Computed values

Crystal & System & Theory & Remark & Calculated lowest direct band-gap energy E_dir [eV] \\
\hline
indium(II) sulfide & 2D slab, two layers, parallel, S over In & r2SCAN+rVV10 & - & 1.847 \\
stannic sulfide & 2D slab, two layers, parallel, S over S & HSE06 & - & 2.593 \\
molybdenum(IV) selenide & 2D slab, two layers, parallel, Se over Mo & HSE06@PBE & - & 2.088 \\
Cd2AsI & sheet, two layers, parallel, I over As & PBE+D3(BJ) & doubtful: the gap is so narrow that the bands may be crossed or inverted & 0.080 \\
PtSe2 & sheet, two layers, parallel, Se over Se & PBE+D3(BJ) & - & 0.995 \\
ZrSSe & 2D slab, two layers, turned 180°, Se over S & LDA & - & 0.986 \\
gallium monosulfide & 2D slab & HSE06@PBE & - & 3.601 \\
GaSe & sheet, two layers, turned 180°, Se over Ga & HSE06@PBE & - & 2.286 \\
InGaSSe & sheet, two layers, turned 180°, Se over a hollow & LDA (VWN) & - & 1.038 \\
ScSbSeTe2 & 2D slab, two layers, turned 180°, Se over a deeper Te & r2SCAN+rVV10 & - & 0.535 \\
WSSe & 2D slab, two layers, turned 180°, S over a hollow & r2SCAN+D3(BJ)+SOC & - & 1.008 \\
InGaTe2 & 2D slab & vdW-DF-cx & - & 1.501 \\
indium(II) telluride & 2D slab, two layers, turned 180°, Te over In & HSE06 & - & 1.701 \\
Al2SeS & sheet, two layers, turned 180°, Se over S & r2SCAN+D4 & - & 2.908 \\
AsSbSe2Te & 2D slab, two layers, parallel, Se over Se & HSE06@PBE & doubtful & 0.987 \\
indium(II) selenide & 2D slab, two layers, turned 180°, Se over a hollow & HSE06 & - & 1.785 \\